Computed values

1. ZrO2 (polar orthorhombic, Pca2_1) co-doped with La on 12.5% and Ce on 6.25% of cation sites, with charge-compensating vacancies on 3.12% of the O sublattice, 0 GPa, Zr26La4Ce2O62 quasirandom supercell, single configuration: DFT-PBEsol (remark: not checked against measurements; the polar phase is strongly distorted) BH 195 GPa, shear modulus G (VRH) 80 GPa